DFT results

1. HfMoSi4 [P4/mmm], (110) surface, 9.1 Å film: r²SCAN E_surf 1.83 J/m^2
2. ordered PbSe₀.₄Te₀.₆ [Immm], (1 0 0) surface plane, film 6.7 angstroms in thickness: GGA-PBEsol (remark: doubtful: the cells may differ in a second way, such as a distortion that only some of them made, so their differences needn't come from the stated change) E_surf 0.48 J/m^2
3. VSn [P6/mmm], (101̄0) surface plane, film 12.5 angstroms in thickness: HISS (remark: doubtful: it includes the strain energy of another functional's geometry) E_surf 1.77 J/m^2
4. RuPtNi₃Al₅ [P4mm], (1 1 0) surface plane, film 4.2 angstroms in thickness: r²SCAN E_surf 1.84 J/m^2